Computed values

Q: What does transition-state theory on ωB97M-V//r2SCAN+rVV10 give for the reaction O-[C3H9Si]* + Hf(OiPr)4 → O-Hf(OiPr)3* + [C3H9Si]OiPr (Hf(OiPr)4 = tetraisopropoxohafnium) at a full inhibitor layer of (dimethylamino)trimethylsilane (bound by SiMe3(NMe2) + H* → SiC3H9* + C2H7N; 2.5 per nm²), less one molecule per cell, on OH-terminated amorphous HfO₂ (6.7 OH nm⁻²) (1.19 nm² supercell, gas pressure 10 Pa) (remark: not checked against measurements; an upper limit; one patch of a glass that a learned potential made; with estimated vibrations)?
A: The common logarithm of the net per-site reaction rate in s⁻¹ at 150 °C, competition from other reactions ignored is 4.1, the common logarithm of the net per-site reaction rate in s⁻¹ at 250 °C, competition from other reactions ignored is 4.1 and the common logarithm of the net per-site reaction rate in s⁻¹ at 350 °C, competition from other reactions ignored is 4.0.

Task: estimate the transition-state theory on optB88-vdW//r2SCAN+rVV10 result for the reaction [CH3O3S]* + Ru(tmm)(CO)3 → [CH3O3S]Ru(tmm)(CO)2* + CO (Ru(tmm)(CO)3 = tricarbonyl(trimethylenemethane)ruthenium) at a full inhibitor layer of methanesulfonic acid (bound by MeSO3H → CH3SO3* + ½ H2; 5.6 per nm²) on clean TiN(100) (1.78 nm² supercell, gas pressure 10 Pa) (remark: not checked against measurements; its electronic state is in doubt; with estimated vibrations).
Answer: Arrhenius activation energy at 250 °C, relative to the adsorbed state 1.68 eV and common logarithm of the forward reaction rate coefficient (per second, from the adsorbed state) at 250 °C -4.9